Computed values

Fe3ZrB2 [P6/mmm, #191] was studied in MACE-MPA-0 (machine-learned potential), where its elastic constant C44 equals 184.1 GPa, its Poisson's ratio (Hill average) equals 0.273, its longitudinal speed of sound in a polycrystal equals 7.461 km/s, its transverse speed of sound in a polycrystal equals 4.171 km/s and its elastic Debye temperature equals 627.9 K.
Within r2SCAN, η-Sn4Au [Ccce, #68] is found to have a formation energy of 0.02 eV per atom. Experiment gives Sn4Au (η, Aea2) a formation enthalpy of -38.7 kJ/mol (273 K).
The (11-20) surface plane of thallium arsenic selenide (Tl3AsSe3) [R3m, #160] (9.8 Å slab) was studied in PBEsol, where its surface energy equals 0.26 J/m².
The (11-20) surface plane of HfMgAs2 [R3m, #160] (5.7 Å slab) was studied in PBEsol, where its density of states within about 0.2 eV of the Fermi level equals 0.434 states/eV per atom.
Within HSE06, the neutral point defect V_Zr in NbZrSb [Pnma, #62] (vs. pure elements, 24 atoms/cell) (remark: doubtful: it includes the strain energy of another functional's geometry) is found to have a formation energy of 2.58 eV.
The (11-20) surface plane of Zn2CdMgTe4 [P3m1, #156] (4.4 Å slab) was studied in HSE06, where its mean distance to the nearest neighbour equals 2.644 Å, its distance between the film's outermost nuclei equals 2.924 Å and its shortest distance between two atoms equals 2.581 Å.
Within PBEsol, Hg4Au3AgSe3S [P1, #1] is found to have a density of 9.754 g/cm³, a mean distance to the nearest neighbour of 2.439 Å, a lattice constant a of 6.246 Å, a lattice constant b of 7.041 Å, a lattice constant c of 7.385 Å and a mean distance from S to its 3 nearest neighbours of 2.380 Å.
The (001) surface of PdNi2Sn4 [C2/m] (10.1 Å film) was studied in HSE06, where its density of states within about 0.2 eV of the Fermi level equals 0.419 states/eV per atom.